{"compound": "cubic CoAl", "space_group": "Pm-3m", "system": "freestanding 2.4 nm (110) film, 12 ML, T = 300 K, I ∥ [1-10]", "method": "PBEsol", "remark": "not checked against measurements", "ballistic conductance per width G/W at -0.2 eV relative to the Fermi level [G₀/nm]": 13.2, "ballistic conductance per width G/W at -0.1 eV relative to the Fermi level [G₀/nm]": 11.4, "ballistic conductance per width G/W at +0.1 eV relative to the Fermi level [G₀/nm]": 13.3, "ballistic conductance per width G/W at +0.2 eV relative to the Fermi level [G₀/nm]": 17.5}
{"compound": "one excess Al atom in organosilicate low-k dielectric (SiCOH) with 1/4 of bridges as CH2", "system": "Fermi level in the centre of the gap", "method": "PBEsol on r2SCAN geometries", "remark": "not checked against measurements; the glass is a bond-switching model", "ground-state charge state [e]": 1}